Simulation summary

Compound	Symmetry	System	Method	Remark	Result
F6FeV	R-3, No. 148	ε_biax = -1% in the (0001) plane	MACE-MPA-0 (machine-learned potential)	without LO-TO splitting	highest-frequency Γ mode without LO–TO splitting 512 cm-1
CoPt3Si8	Pm-3m, No. 221	-	DFT (r2SCAN)	-	enthalpy of formation -0.44 eV per atom
ordered Mg0.6Zn0.4Te	I-4m2, No. 119	-	hybrid DFT (HSE06)	without LO-TO splitting	highest-frequency Γ mode without LO–TO splitting 298 cm-1
SSeSn3Te4	P1, No. 1	-	rVV10	-	Te–neighbour distance averaged over the 3 closest atoms 3.127 angstrom
AgCo2Ru	P3m1, No. 156	at a pressure of 6 GPa	PBEsol+DMFT	-	largest screened d-shell local moment in the paramagnetic phase 1.020 Bohr magnetons; maximum instantaneous local moment of a d shell 1.700 Bohr magnetons; mass enhancement factor 2.297
AgGeP	R3m, No. 160	keeping the NaGeP lattice	r2SCAN+rVV10	-	electronic density of states near the Fermi level (within about 0.2 eV) 0.245 states/eV per atom; mean carrier speed at the Fermi energy 4.765 10⁵ m/s
LaS3Sc2	P-3m1, No. 164	-	DFT-PBEsol	-	mean atomic volume 19.3 Å³ per atom
BiFTe	P3m1, No. 156	+1.6% [11-20] uniaxial strain, lateral dimensions fixed	r2SCAN0	doubtful: a control may not isolate what it is meant to, or may not be quite as described	calculated smallest direct gap 2.448 eV
GeMg4Se5	I4/m, No. 87	under biaxial strain of +1.5% in the (001) plane, other dimensions fixed	DFT-PBEsol	-	calculated smallest direct gap 1.360 eV
La2BiO2	I4/mmm	+1.6% biaxial strain in the (001) plane	hybrid DFT (HSE06)	without LO-TO splitting	highest-frequency Γ mode without LO–TO splitting 420 cm-1
Ba2CN2Cl2	C2/m	-	DFT-PBEsol	-	Debye temperature (elastic) 211.2 K
Sn7Ge3PbSi	P3m1	at 4.5 GPa	PBEsol+D3	-	electronic density of states near the Fermi level (within about 0.4 eV) 0.093 states/eV per atom
AuO3Ta	R-3c, No. 167	-	DFT-PBEsol	-	enthalpy of formation -1.71 eV per atom
Cd3HgSSe3	Cm, No. 8	-	DFT (r2SCAN)	-	orientationally averaged effective hole mass (harmonic average) 0.191 m_e; largest normal-mode wavenumber at the simulation cell's Brillouin-zone center 260.5 cm-1
CRh3Sc	Pm-3m, No. 221	-	DFT-PBEsol	-	mean atomic volume 13.2 Å³ per atom
BaHfO8Sb2	P-3m1, No. 164	-	DFT (r2SCAN)	-	density 5.320 g/cm3; nearest-neighbor distance averaged over all atoms 1.961 angstrom; length of lattice vector a 5.801 angstrom; lattice parameter c 7.362 angstrom; Hf-site bond length averaged over the 6 nearest neighbours 2.055 angstrom